Computed values

r²SCAN+D3(BJ) predicts that a sheet of HRhS2 (space group Pmn21) (1 layer) has an ionization potential of 5.70 eV.
mBEEF gives the (010) surface of Li3NbO4 (space group Pmn21) (11.2 Å film) an ionization potential of 6.83 eV.